DFT results

With r²SCAN+SOC, we obtain for holes in AgAlTe2 (space group I-42d) a S (300 K, doping 1e+18 cm⁻³) of 414 uV/K, a S (300 K, doping 1e+19 cm⁻³) of 231 uV/K, a S (300 K, doping 1e+20 cm⁻³) of 111 uV/K and a S (300 K, doping 1e+21 cm⁻³) of 43 uV/K. With r²SCAN+SOC, we obtain for holes in Sr3(AsO4)2 (space group R-3m) a S (300 K, doping 1e+18 cm⁻³) of 718 uV/K, a S (300 K, doping 1e+19 cm⁻³) of 520 uV/K, a S (300 K, doping 1e+20 cm⁻³) of 325 uV/K and a S (300 K, doping 1e+21 cm⁻³) of 151 uV/K. Calculations on valence-band holes in CaZr₄O₉ (space group C2/m, No. 12) with HSE06+SOC yield a S (300 K, doping 1e+18 cm⁻³) of 580 uV/K, a S (300 K, doping 1e+19 cm⁻³) of 382 uV/K, a S (300 K, doping 1e+20 cm⁻³) of 192 uV/K and a S (300 K, doping 1e+21 cm⁻³) of 92 uV/K. Calculations on valence-band holes in dicesium disulfide (Cs₂S₂) (space group Immm, No. 71) with HSE06+SOC yield a S (300 K, doping 1e+18 cm⁻³) of 549 uV/K, a S (300 K, doping 1e+19 cm⁻³) of 352 uV/K, a S (300 K, doping 1e+20 cm⁻³) of 169 uV/K and a S (300 K, doping 1e+21 cm⁻³) of 54 uV/K. Calculations on electron transport in wakefieldite (yttrium vanadate) with HSE06+SOC yield a S (300 K, doping 1e+18 cm⁻³) of -510 uV/K, a S (300 K, doping 1e+19 cm⁻³) of -314 uV/K, a S (300 K, doping 1e+20 cm⁻³) of -136 uV/K and a S (300 K, doping 1e+21 cm⁻³) of -36 uV/K. With r²SCAN+SOC, we obtain for electrons in HgZnTe2 (space group Cm) (remark: The undoped crystal's own electrons and holes change the coefficient by 10 μV/K or more up to 10¹⁸ per cm³ at 900 K, and the second set's often at heavier doping and lower temperature too. Those values hang on the gap, and on giving electrons and holes the same relaxation time. r2SCAN usually makes a gap too narrow. HSE06 gives these bands a gap of 0.72 eV) a S (300 K, doping 1e+18 cm⁻³) of -121 uV/K and a S (300 K, doping 1e+19 cm⁻³) of -42 uV/K. Calculations on valence-band holes in Cu₂TiTe₃ (space group C2/m, No. 12) with r²SCAN+SOC (remark: The undoped crystal's own electrons and holes change the coefficient by 10 μV/K or more up to 10²⁰ per cm³ at 300 K, up to 10²⁰ at 600 K and up to 10²⁰ at 900 K, and the second set's often at heavier doping and lower temperature too. Those values hang on the overlap, and on giving electrons and holes the same relaxation time. r2SCAN can close a real gap. HSE06 gives these bands a gap of 0.32 eV) yield a S (300 K, doping 1e+18 cm⁻³) of 25 uV/K, a S (300 K, doping 1e+19 cm⁻³) of 44 uV/K, a S (300 K, doping 1e+20 cm⁻³) of 94 uV/K and a S (300 K, doping 1e+21 cm⁻³) of 35 uV/K. With r²SCAN+SOC, we obtain for electron transport in AgAlTeS (space group Cc, No. 9) a S (300 K, doping 1e+18 cm⁻³) of -280 uV/K, a S (300 K, doping 1e+19 cm⁻³) of -111 uV/K and a S (300 K, doping 1e+20 cm⁻³) of -29 uV/K.